Computed values

Crystal & Symmetry & Case & Functional & Remark & Result \\
\hline
Cl on O's site in amorphous In-Ga-Zn oxide (In:Ga:Zn = 2:1:2) & - & at an O site originally bonded to Zn at 2.01 Å, In at 2.08 Å, In at 2.19 Å, In at 2.24 Å & r2SCAN meta-GGA & a learned potential made the glass; not checked against measurements; one site in one model; the ion has left its site, so it's more like an interstitial near a neutral vacancy & transition level below conduction band (+1/-1) -0.70 eV \\
the first transition state in the aqueous cleavage of the Ti-O bond of Ti(OH)2F-OTi(OH)3 (a cluster model of TiO2) by HCl & - & 3 further explicit waters, etchant at 1 mol/L, its parts already together, a path on which the metal first binds the new group; at this point: Ti-Cl forms & B3LYP-D4/C-PCM & - & Ti-O distance (bond to the leaving group) 1.799 Å; magnitude of the imaginary frequency 84 cm-1; Ti-Cl distance (forming bond) 3.194 Å; angle between the forming bond and the bond to the leaving group 85 degrees \\
Al(CH3)3 adsorbed on Al-terminated θ-CuAl2(001) precovered with 2.2 acac per nm² & - & 1.83 nm² cell, acac: acetylacetonate & RPBE//rev-vdW-DF2 & the same calculation in rev-vdW-DF2 missed its lab check on clean surfaces; the layer has a lower arrangement that the search missed & adsorption energy (negative if bound) 0.33 eV \\
Al (single atom) / free-standing pristine 1L 1T-PtS$_2$ & - & - & r²SCAN+rVV10 & not checked against measurements & barrier to pass through the sheet from its deepest site 2.86 eV \\
Au & Fm$\bar{3}$m, cubic & Au-site Mn at the (111) ISF & PBEsol on r²SCAN geometries & not checked against measurements & segregation energy (on the site nearest the fault plane, negative if bound) 0.023 eV; segregation energy (on the lowest site near the fault, negative if bound) 0.000 eV \\
β-Si$_3$N$_4$ & - & N-on-Si antisite defect, μ$_{tot}$(q = 0) = 1 μB, μ$_{tot}$(q = -1) = 0 μB, q = -1 in a metastable atomic configuration & HSE06 hybrid DFT & such values missed their lab check & relaxation energy (charge 0, from the geometry of charge -1) 0.71 eV; Huang Rhys factor (charge 0, from the geometry of charge -1) 11; effective phonon energy (charge 0, along the 0/-1 configuration coordinate) 51 meV; relaxation energy (charge -1, from the geometry of charge 0) 0.68 eV; Huang Rhys factor (charge -1, from the geometry of charge 0) 12; effective phonon energy (charge -1, along the 0/-1 configuration coordinate) 47 meV \\
reaction Al(N(CH3)2)(Cp)* → Al(Cp)* + N(CH3)2* on Al-terminated Al3Ti(110) & - & - & rev-vdW-DF2 & this method puts whole depositions too far uphill & reaction energy (each species adsorbed separately) 0.23 eV \\
a-Ga-Zn-O (cation ratio Ga:Zn = 1:5) & - & Ga atom (neighbours O at 1.82, 1.84 and 1.88 Å; H at 1.64 Å; nearest metal Zn at 2.97 Å; 1.64 Å from the defect) at an O vacancy holding one H (charge +1; as H on metal; the missing O was bonded to 1 Ga and 2 Zn; nearest metals Ga at 1.9 Å, Zn at 2.0 Å, Zn at 2.6 Å, Zn at 2.8 Å and Zn at 2.9 Å) & r2SCAN meta-GGA & such values missed their lab check; a learned potential made the glass; includes a lasting rearrangement of the glass & quadrupole coupling C_Q of ⁷¹Ga 9.7 MHz; field-gradient asymmetry η 0.40 \\